Computed values

A surface Hf atom (bonded to 5 O and F, and to N of the adsorbate; 3.3 Å below the adsorbate-free surface's top heavy atom) beside intact adsorbed HfCp(NMe2)3 on am-HfO2 with a surface F concentration of 6.7 at./nm² (coverage 0.84 per nm²) was studied in r2SCAN ΔSCF on r2SCAN+rVV10 geometries (remark: its lab check passed, but had no case like this; one small patch, and a learned potential made the glass; the surface is metastable, as it has a lower form; less sure for a transition metal in a compound), where its core-level Hf 4f7/2 binding-energy shift (relative to the substrate's own line) equals 0.36 eV, its initial-state part of the Hf 4f7/2 shift (relative to the substrate's own line) equals 0.41 eV and its final-state (screening) part of the Hf 4f7/2 shift (relative to the substrate's own line) equals -0.05 eV. A Hf atom (bonded to 10 C and 2 Cl, and to 2 Co of the surface) of intact adsorbed HfCp2Cl2 on uncovered (0001) face of cobalt (coverage 1.19 per nm²) was studied in RPBE ΔSCF on r2SCAN+rVV10 geometries (remark: not checked against measurements; less sure for a transition metal in a compound), where its core-level Hf 4f7/2 binding-energy shift (relative to Hf bonded to 2 Cl and 10 C in gaseous HfCp2Cl2, after adding the adsorbate-free surface's work function) equals -0.86 eV. Within HSE06 ΔSCF on r2SCAN+rVV10 geometries, a Hf atom (in Cl3Hf; bonded to 3 Cl, and to 3 O of the surface) of reacted HfCl4 (split into Cl3Hf (on In and O) and Cl (on In)) on In2O3(111) (bixbyite, hydroxylated, bridging OH: 3.4 nm⁻²) (coverage 0.56 per nm²) (remark: not checked against measurements; other products may be lower; less sure for a transition metal in a compound) is found to have a core-level Hf 4f7/2 binding-energy shift (relative to Hf bonded to 4 Cl in gaseous HfCl4) of -3.18 eV. Within PBEsol ΔSCF on r2SCAN+rVV10 geometries, a Hf atom (bonded to 4 Cl, and to Si of the surface) of intact adsorbed HfCl4 on clean Si(111)-(2×2) adatom–rest-atom surface (coverage 0.65 per nm²) (remark: not checked against measurements; the real surface's full reconstruction is left out; partly dissociated, with a bond stretched by over 18%; at best metastable, as a reacted form is lower; less sure, as electrons probably drifted into a level that the hole pulls down; less sure for a transition metal in a compound) is found to have a core-level Hf 4f7/2 binding-energy shift (relative to Hf bonded to 4 Cl in gaseous HfCl4) of -2.53 eV. Within r2SCAN ΔSCF on r2SCAN+rVV10 geometries, a Hf atom (bonded to 4 F, and to F of the surface) of intact adsorbed HfF4 on β-Si3N4 (0001) surface holding 6.0 F atoms and 6.0 NH species per nm² (coverage 0.67 per nm²) (remark: not checked against measurements; less sure for a transition metal in a compound) is found to have a core-level Hf 4f7/2 binding-energy shift (relative to Hf bonded to 4 F in gaseous HfF4) of -1.42 eV, an initial-state part of the Hf 4f7/2 shift (relative to Hf bonded to 4 F in gaseous HfF4) of -0.39 eV and a final-state (screening) part of the Hf 4f7/2 shift (relative to Hf bonded to 4 F in gaseous HfF4) of -1.03 eV.